DFT results

crystal & symmetry & system & functional & remark & calculated band-gap energy [eV] & experiment \\
\hline
Ca1 Si3 Sr1 Tb3 & P-31m, No. 162 & - & r2SCAN & 4f levels left out & 0.00 & - \\
Be1 F4 Li1 Rb1 & P6_3, No. 173 & - & HSE06 & - & 9.20 & - \\
As1 Au1 K1 Rb1 & Pmmn, No. 59 & - & HSE06 & - & 1.53 & - \\
B1 Nb1 O6 Te1 & P3, No. 143 & - & HSE06 & - & 4.43 & - \\
I1 Mo1 S1 & F-43m, No. 216 & start: r²SCAN & GW (G₀W₀@r²SCAN) & - & 1.66 & - \\
L12 NbAl3 & - & - & r2SCAN & - & 0.00 & NbAl3 (phase not stated): band gap 0 eV (metallic, no gap) \\
Ca1 Cr2 O4 Sr1 & P4/mmm, No. 123 & - & r²SCAN+rVV10 & - & 0.53 & - \\
beta-MgH2 & Pa-3, No. 205 & - & HSE06 & - & 3.60 & - \\
TlAgHgTe2 & Pnma & - & G0W0 with spin-orbit coupling & - & 0.71 & - \\
Fe1 Sb1 V1 & P-3m1, No. 164 & - & PBE & - & 0.00 & - \\
Br1 Cl8 P1 & Cm, No. 8 & - & r²SCAN+D4 & - & 2.29 & - \\
Mn4 Ni3 O12 Y1 & Im-3, No. 204 & - & r2SCAN & - & 0.00 & - \\